Calculated properties

HISS run on RbH2OF [Pnma], (010) surface, 8.3 Å film finished: VBM depth below vacuum = 8.58 eV
PBEsol run on Pd₂TeSe₆(112̄0) slab [P3̄1m], slab thickness = 10.1 Å finished: VBM depth below vacuum = 4.82 eV
rVV10 run on SiP [R-3m], sheet, 3 layers finished: VBM depth below vacuum = 5.26 eV
HSE06 run on PbO [Pnma], two-dimensional crystal, N = 4 layers finished: VBM depth below vacuum = 5.09 eV
optPBE-vdW run on BaSn₂O₃(001) slab [Imma], slab thickness = 10.3 Å finished: VBM depth below vacuum = 4.38 eV
r²SCAN run on InGeGaTe3 [P3m1], (11-20) surface, 4.2 Å film finished: VBM depth below vacuum = 5.16 eV
r²SCAN run on NaICl2 [P63/mmc], (11-20) surface, 10.9 Å film finished: VBM depth below vacuum = 6.04 eV
PBEsol run on LiVSe₂(112̄0) slab [R3m], slab thickness = 13.4 Å finished: VBM depth below vacuum = 4.62 eV
HSE06 run on In₃Ga₂As₃Sb₂(100) slab [Imm2], slab thickness = 4.3 Å finished: VBM depth below vacuum = 5.08 eV
r²SCAN+rVV10 run on W₂MoS₄Te₂ [Cm], two-dimensional crystal, number of layers: 1 (remark: doubtful) finished: VBM depth below vacuum = 4.92 eV
LDA run on PbCdSnTe₃(010) slab [Imm2], slab thickness = 6.3 Å finished: VBM depth below vacuum = 4.61 eV
HISS run on Rb5Au3O2 [Pbam], (100) surface, 7.3 Å film finished: VBM depth below vacuum = 3.85 eV